Simulation summary

compound, space group, system, theory, remark, result
monoclinic ordered Sc₀.₁₂₅Al₀.₈₇₅N (001), Cm, -, band alignment in G0W0 (on r²SCAN's bands), from the mean of two faces 1.8 eV apart; about 0.4 eV more on a face of like energy, "IP (G0W0, most stable surface) 6.82 eV; electron affinity χ at the G_0W_0 level 0.84 eV"
Rb4Sc14Se14S7, C2/m, -, r²SCAN, -, shear modulus μ 29 GPa; Young modulus 72 GPa
orthorhombic Sr₂Sc₇Hf₂In₃C₃O₂, Pmm2, -, r²SCAN, -, ΔH_f -1.2 eV per atom
orthorhombic Rb₂CuZnAlTe₄, I222, -, r²SCAN+rVV10, -, ΔH_f -0.8 eV per atom
ThRu2P2, P3221, -, r²SCAN, -, mean atomic volume 18 A^3/atom
triclinic Mg₅Zn₁₄ScO(OH)₂₀F₁₉, P1, -, HSE06, -, computed band gap E_g 5.3 eV
monoclinic Ir₂₄Zn₂₄B, Pm, -, r²SCAN, -, total magnetic moment per atom 0.0 μB/atom
Sr24MoSi7O7N, P1, -, r²SCAN+rVV10, -, calculated density 4.08 g/cm^3; cohesive energy 4.07 eV per atom
monoclinic Ni₂Al₅Ge (011), P2₁/m, treated as non-magnetic, r²SCAN, -, workfunction 4.5 eV
cubic Cs₉SbTe₃, Pm3̄m, -, r²SCAN+rVV10, -, shear modulus μ 4 GPa; Young modulus 12 GPa
Ti2Mo2Tc2Al, R-3m, (01-12) surface, r²SCAN, -, workfunction 3.7 eV
orthorhombic Ta₂W₂Co₂PbSn, Pmm2, -, r²SCAN, the magnetic order is undecided, maximum local magnetic moment 0.68 Bohr magnetons; μ_0M 0.00 T; magnitude of the spin polarization at the Fermi level 0.00 %; E(lowest non-FM order) − E(FM) -1 meV per magnetic atom
orthorhombic SrTa₂O₆ (strontium metatantalate), Pnma, -, HSE06, -, high-frequency dielectric constant 4.18; lowest optical phonon frequency ω_opt(Γ) 42 cm⁻¹; maximum zone-center phonon frequency with LO-TO splitting 926 cm⁻¹
TiB, Immm, -, r²SCAN, -, mean surface energy of the equilibrium morphology 2.67 J/m^2; surface area fraction of the dominant form on the equilibrium crystal shape 31 %; Wulff shape flatness 1.22; elongation of the equilibrium crystal shape 1.02; equilibrium crystal shape (ECS) sphericity Ψ 0.91; formation energy of a 5-nanometer particle -0.561 eV per atom
orthorhombic Sc₃Te₄, Cmmm, hydrogen interstitial, r²SCAN+rVV10, -, H binding energy (one added atom) -0.51 eV; volume change on inserting one H atom 5.5 Å^3; M_tot(host cell + one H atom) − M_tot(host cell) 0.00 Bohr magnetons
orthorhombic YPd₄HgCd, Cmmm, -, LDA, -, shear modulus μ 58 GPa; Young modulus 154 GPa
GaAl2N3, Cmc21, -, r²SCAN, -, conduction-band effective mass 0.30 mₑ
triclinic CsSc₂₂C₁₇, P1̄, -, r²SCAN, -, mean atomic volume 16 A^3/atom
orthorhombic Ni₂₃Ge₆Se₄, Amm2, -, r²SCAN+rVV10, -, calculated density 8.61 g/cm^3; cohesive energy 4.77 eV per atom; D(E_F) 0.353 per eV per atom
orthorhombic Y₂PdSn₆ (131), Cmmm, -, r²SCAN, -, surface energy 0.8 J/m^2
cubic LiFe₅O₈ (lithium ferrite), P4₃32, -, "r²SCAN+U, with faces that a learned potential relaxed and DFT didn't", -, formation energy of a 5 nm nanoparticle from MLIP-relaxed slabs (no DFT relaxation) -1.663 eV per atom
monoclinic Bi₄V₂O₁₁, P2₁/c, -, r²SCAN, -, B_0 49 GPa
rhombohedral CrB₆O₁₂, R3̄, -, r²SCAN+rVV10, -, calculated density 2.83 g/cm^3; signed distance to the hull of all other phases (positive above) 171 meV atom⁻¹; cohesive energy 6.21 eV per atom
HfGe2O6, P42/mnm, -, r²SCAN, -, calculated density 7.46 g/cm^3; signed distance to the hull of all other phases (positive above) 104 meV atom⁻¹; cohesive energy 5.85 eV per atom
cubic YIr₃B (111), Pm3̄m, -, "RPA, on RPBE's structures", -, ΔE_ads of CO at the RPA level -1.93 eV
hexagonal Ti₆Hg₂C₅ (0001), P6₃/mmc, -, r²SCAN+rVV10, -, workfunction 4.6 eV
monoclinic LiMgCdAlO₄, Pc, -, r²SCAN, -, mean atomic volume 12 A^3/atom
orthorhombic Ca₃Ti₂O₇, Cmc2₁, substitutional sodium on the calcium site, "derived from HSE06, and from the study of a defect (r²SCAN, against HSE06's band edges)", -, "impurity acceptor level depth, measured from the closest band edge 0.96 eV"
trigonal ZnFe₃Ga₂₈N₃₂, P3m1, -, PBEsol, the magnetic order is undecided, maximum local magnetic moment 3.27 Bohr magnetons; μ_0M 0.07 T; magnitude of the spin polarization at the Fermi level 26 %; E(lowest non-FM order) − E(FM) 0.0 meV per magnetic atom
triclinic WSi₇Se₈S₇F (011), P1, -, r²SCAN+rVV10, -, surface energy 0.5 J/m^2
trigonal SrMg₂As₂, P3̄m1, -, r²SCAN, -, largest principal effective mass of holes 0.69 mₑ; VB1–VB2 splitting at the VBM 0.00 eV; minimum VB1–VB2 splitting over states near the VBM 0.00 eV; splitting between the spin-up and spin-down valence band maxima 0.00 eV
Zr3O3N2, Cmcm, -, r²SCAN, -, shear modulus μ 74 GPa; Young modulus 196 GPa